{"formula": "ordered Hf₀.₅Ti₀.₅Ir₃", "sg": "Fm3̄m", "xc": "r2SCAN+rVV10", "D(E) averaged from about 0.4 eV below to about 0.4 eV above EF [states/eV per atom]": 0.702, "E_mix (ref. TiIr₃ and HfIr₃, both Pm3̄m) [meV/atom]": 15.20}
{"formula": "Ta₄V₃", "sg": "P6/mmm", "xc": "v2-sregTM", "D(E) averaged from about 0.4 eV below to about 0.4 eV above EF [states/eV per atom]": 1.024}